When a neutral Zn vacancy in sphalerite (ZnS) is calculated with r²SCAN+rVV10, the change of the net moment by a vacancy is 1.26 μB. We ran r2SCAN meta-GGA on a neutral Cu vacancy in ordered NiCuGa₀.₂₅Al₁.₇₅ in P4mm and found that its change of the net moment by a vacancy is 0.00 μB.